{"compound": "elementary step Mo(CH3C(CH2)(CH3)N)(ads) → Mo(ads) + CH3C(CH2)(CH3)N(ads) on the Mo(110) surface", "method": "harmonic transition-state theory on RPBE//rev-vdW-DF2", "remark": "an earlier saddle may be higher", "log10 k_fwd (s⁻¹) at 200 °C": 10.2, "log10 k_fwd (s⁻¹) at 300 °C": 10.6, "log10 k_fwd (s⁻¹) at 400 °C": 10.9, "log10 of the site-normalized backward rate constant in s⁻¹ at unit coverages, 300 °C": 7.9}
{"compound": "periclase (MgO)", "system": "Fe(i), defect charge +1, spin moment 3 μB, concentration 1·10²⁰ cm⁻³, RTA solution at T = 300 K, neglecting scattering by free electrons and holes", "method": "HSE06 (partly with r2SCAN force constants) + T-matrix and Boltzmann transport", "remark": "the same calculation in r2SCAN missed its lab check on dopants that give free carriers; the defect's scattering is probably a little low; leaves out scattering by the defect's spin or reorientation; rough, as an atom is too loosely held to be harmonic", "vibrational frequency below which modes carry 50% of the phonon heat flux [THz]": 6.3, "phonon MFP at 50% thermal conductivity accumulation [nm]": 21}
{"compound": "isolated neutral Al–S diatomic system", "system": "lowest state found, impact parameter b = 0, vs. Ecm", "method": "scalar-relativistic LDA", "remark": "not checked against measurements", "distance of closest approach r0 at E = 1000 eV [Å]": 0.402, "distance of closest approach r0 at E = 3000 eV [Å]": 0.2433}
{"compound": "otherwise H-covered (11-20) surface of 4H-SiC", "system": "reaction SiHCl3(g) → SiHCl2* + Cl* (dissociative adsorption; SiHCl2 goes to the C atom and Cl to the Si atom) at two bonded surface atoms (bare Si and bare C), 1.07 nm² surface cell", "method": "RPBE//r2SCAN+rVV10", "remark": "not checked against measurements", "adsorption energy before reaction (negative if bound) [eV]": 0.28, "energy of reaction, from isolated reactants to product [eV]": -0.90}